First-principles data

| Formula | Space group | Case | Method | Remark | Result |
|---|---|---|---|---|---|
| beta-Si3N4 | P63/m | Bi on Si's site, net spin 1 μB at charge 0 and 0 μB at charge -1, in a metastable form at charge 0 | DD-r²SCAN | it has rearranged away from the named sites; one charge is never the lowest (negative U) | mass-weighted displacement ΔQ between the charge states (0/-1) 1.14 amu^½ Å; largest displacement of an atom between the charge states (0/-1) 0.11 Å |
| β-gallium sesquioxide | - | As-on-O substitution (As_O), O site with Ga coordination number 4 and average bond distance 2.01 Å, supercell moment 1 μB for charge +4, 0 μB for charge +3 | DD-r²SCAN | it has rearranged away from the named sites; one charge is never the lowest (negative U); an unsure charge correction | mass-weighted displacement ΔQ between the charge states (+4/+3) 6.74 amu^½ Å; largest displacement of an atom between the charge states (+4/+3) 0.70 Å |
| monoclinic hafnium(IV) oxide | P21/c | P-on-O substitution (P_O), O site, CN = 3 (Hf), d_avg = 2.08 Å, M = 0 μB (q = +5), 1 μB (q = +4), metastable at q = +4 | r²SCAN | it has rearranged away from the named sites; one charge is never the lowest (negative U) | mass-weighted displacement ΔQ between the charge states (+5/+4) 4.72 amu^½ Å; largest displacement of an atom between the charge states (+5/+4) 0.41 Å |
| low quartz (silicon(IV) oxide) | - | Cu in an interstitial position (Cu_i), total spin moment of 1 μB in the +2 charge state and 0 μB in the +1 charge state, with a metastable structure in the +1 charge state | r²SCAN | - | mass-weighted displacement ΔQ between the charge states (+2/+1) 3.88 amu^½ Å; largest displacement of an atom between the charge states (+2/+1) 0.41 Å |
| alpha-aluminum(III) oxide | - | Pd-on-Al substitution (Pd_Al), total magnetic moment 1 μB for q = -2 and 0 μB for q = -3 | DD-r²SCAN | - | mass-weighted displacement ΔQ between the charge states (-2/-3) 5.76 amu^½ Å; largest displacement of an atom between the charge states (-2/-3) 0.53 Å |
| diamond cubic elemental silicon | - | vacancy-C pair (V_Si–C_Si), total magnetic moment 1 μB for q = +1 and 0 μB for q = 0 | r²SCAN | the spin is unsure; may be a broken-symmetry spin state | mass-weighted displacement ΔQ between the charge states (+1/0) 3.38 amu^½ Å; largest displacement of an atom between the charge states (+1/0) 0.33 Å |
| V_N near the interfaces of Si3N4 on polar-terminated GaN | - | 4.0 Å deep in a-Si3N4 on N-face GaN (000-1), interface 2, 3 Si neighbours | HSE | one site in one model; not converged with the cell's size; this method missed its lab check; includes rebonding | mass-weighted displacement ΔQ between the charge states (+3/+1) 11.8 amu^½ Å |
| α-gallium mononitride | - | Os-on-Ga substitution (Os_Ga), total magnetic moment 0 μB for q = +1 and 1 μB for q = 0 | HISS | - | mass-weighted displacement ΔQ between the charge states (+1/0) 1.98 amu^½ Å; largest displacement of an atom between the charge states (+1/0) 0.16 Å |
| interstitial H near the interface of Hf0.5Zr0.5O2/SiO2 on Si(001) | - | 1.0 Å into the Si from interface 1, the upper (001) face of Si against SiO2, bonded to 2 Si at charge +1, bonded to 1 Si at charge -1 | HSE | one site in one model; a metastable level; a lower state of another sort isn't counted; not converged with the cell's size; its depth differs with its charge; this method missed its lab check; includes rebonding | mass-weighted displacement ΔQ between the charge states (0/-1) 16.6 amu^½ Å |
| 4H-SiC | P63mc | S on Si's site, on the quasi-cubic site of Si, net spin 0 μB at charge +2 and 1 μB at charge +1 | DD-r²SCAN | the same atoms are lower as another defect | mass-weighted displacement ΔQ between the charge states (+2/+1) 2.05 amu^½ Å; largest displacement of an atom between the charge states (+2/+1) 0.40 Å |
| indium gallium zinc oxide (InGaZnO4) | P2/m | vacancy-Al pair (V_O–Al_Ga), cation-ordered structure, O site coordinated by 2 Ga + 2 Zn, average distance 1.99 Å, total magnetic moment 1 μB for q = +1 and 0 μB for q = 0, metastable configuration for q = +1 | HSE | one charge is never the lowest (negative U); the pair isn't bound at some charges | mass-weighted displacement ΔQ between the charge states (+1/0) 4.70 amu^½ Å; largest displacement of an atom between the charge states (+1/0) 0.28 Å |
| cubic diamond (carbon) | - | substitutional Al (Al_C), total magnetic moment 2 μB for q = +1 and 1 μB for q = 0 | r²SCAN | less sure for a partly filled level; one charge would lose its carrier to a band | mass-weighted displacement ΔQ between the charge states (+1/0) 0.20 amu^½ Å; largest displacement of an atom between the charge states (+1/0) 0.02 Å |